compound; space group; system; functional; remark; result
zirconium silicate; I41/amd; nitrogen-on-oxygen substitution, total spin moment of 1 μB in the 0 charge state and 0 μB in the -1 charge state; DD-r2SCAN; such values missed their lab check; "vertical emission energy for radiative electron capture at charge state 0 3.11 eV; vertical photoionisation energy for electron release from charge state -1 5.73 eV; Eem^vert (h⁺ capture, initial q = -1) 1.95 eV; vertical optical ionization energy, hole to the valence band, initial charge state 0 4.57 eV"
reaction Ir(cod)Cp(g) + 33/2 O2(g) → Ir(s) + 13 CO2(g) + 3/2 H2(g) + 7 H2O(g); -; cod: 1,5-cyclooctadiene; ωB97M-V with measured sublimation enthalpies; this method missed its lab check; 298 K reaction enthalpy -71.11 eV